DFT results

## orthorhombic In3Ir2Ti2Zr in Amm2, orthorhombic
DFT (r2SCAN) results
average QTAIM charge of Zr: 1.54 e
average QTAIM charge of Ti: 1.43 e
average QTAIM charge of Ir: -1.83 e
average QTAIM charge of In: -0.25 e

## monoclinic YRb2CsF6 in C2/m, monoclinic
DFT (r2SCAN) results
average QTAIM charge of Cs: 0.92 e
average QTAIM charge of Rb: 0.91 e
average QTAIM charge of Y: 2.36 e
average QTAIM charge of F: -0.85 e

## tetragonal CaBa2B18 in P4/mmm, tetragonal
DFT (r2SCAN) results
average QTAIM charge of Ba: 1.43 e
average QTAIM charge of Ca: 1.59 e
average QTAIM charge of B: -0.25 e

## V6CrMn2 in C2/m
DFT (r2SCAN) results
average QTAIM charge of V: 0.26 e
average QTAIM charge of Cr: -0.16 e
average QTAIM charge of Mn: -0.71 e

## Na3MgHP2O8 in P-1
DFT (r2SCAN) results
average QTAIM charge of Na: 0.89 e
average QTAIM charge of Mg: 1.79 e
average QTAIM charge of H: 0.64 e
average QTAIM charge of P: 3.87 e
average QTAIM charge of O: -1.61 e

## monoclinic AgRuS2O8 in C2/m, monoclinic
DFT (r2SCAN) results
average QTAIM charge of Ag: 0.82 e
average QTAIM charge of Ru: 1.71 e
average QTAIM charge of S: 4.05 e
average QTAIM charge of O: -1.33 e

## hexagonal Pt8CaBaB2 in P6/mmm, hexagonal
DFT (r2SCAN) results
average QTAIM charge of Ba: 1.32 e
average QTAIM charge of Ca: 1.47 e
average QTAIM charge of Pt: -0.44 e
average QTAIM charge of B: 0.37 e

## tetragonal ZnMoHf2 in P4/mmm, tetragonal
DFT (r2SCAN) results
average QTAIM charge of Hf: 1.12 e
average QTAIM charge of Mo: -1.23 e
average QTAIM charge of Zn: -1.01 e